BiScS2 (C2/c, #15) by r2SCAN+rVV10 => density 5.40 g/cm³, energy above competing phases 41 meV/atom, cohesive energy 4.65 eV/atom, states at Fermi level 0.12 per eV per atom
Hf2Zr5B4N4 (R-3m, #166) by r²SCAN => density 8.38 g/cm³, energy above competing phases 32 meV/atom, cohesive energy 7.14 eV/atom, states at Fermi level 0.24 per eV per atom
RbIn4As3Te2 (P-4m2, #115) by r²SCAN => density 5.27 g/cm³, energy above competing phases 20 meV/atom, cohesive energy 2.92 eV/atom
CaRh2Si2 (I4/mmm, #139) by r²SCAN => density 6.04 g/cm³, energy above competing phases -115 meV/atom, cohesive energy 5.51 eV/atom, states at Fermi level 0.28 per eV per atom
Si27O52 (C2, #5) by r²SCAN => density 2.64 g/cm³, energy above competing phases 31 meV/atom, cohesive energy 6.39 eV/atom
BiRhO (P4/nmm) by r2SCAN+rVV10 => density 11.05 g/cm³, cohesive energy 4.02 eV/atom, states at Fermi level 0.453 per eV per atom
Na2Sr4(O2)5 (C2/m, #12) by r²SCAN => density 4.21 g/cm³, energy above competing phases 16 meV/atom, cohesive energy 4.21 eV/atom
MnIr2Be (Fm-3m) by r²SCAN => density 15.09 g/cm³, energy above competing phases 62 meV/atom, cohesive energy 5.78 eV/atom, states at Fermi level 0.50 per eV per atom
HfNbC2 (R-3m, #166) by r²SCAN => density 10.38 g/cm³, energy above competing phases -6 meV/atom, cohesive energy 7.89 eV/atom, states at Fermi level 0.31 per eV per atom
Sc3B4Br (P-6m2) by r²SCAN => density 4.30 g/cm³, energy above competing phases 80 meV/atom, cohesive energy 5.73 eV/atom, states at Fermi level 0.30 per eV per atom
WNiP2 (P63/mmc, #194) by r²SCAN => density 9.42 g/cm³, energy above competing phases -46 meV/atom, cohesive energy 5.36 eV/atom, states at Fermi level 0.24 per eV per atom
Na3Sb3O6(AsO4)2 (P21/c, #14) by r²SCAN => density 4.76 g/cm³, energy above competing phases -22 meV/atom, cohesive energy 4.21 eV/atom
Sm4(HO2)(SeO3)4(OH)3·4H2O (P1, #1) by r2SCAN+rVV10 => density 4.67 g/cm³, energy above competing phases 47 meV/atom
KBiTeO6 (P312) by r²SCAN => density 5.20 g/cm³, cohesive energy 3.71 eV/atom
LaCu3O4 (Pm-3n, #223) by PBEsol => density 7.04 g/cm³, energy above competing phases 33 meV/atom, states at Fermi level 0.45 per eV per atom
Zn2SiS4 (I-42m, #121) by r²SCAN => density 3.29 g/cm³, energy above competing phases 5 meV/atom, cohesive energy 3.66 eV/atom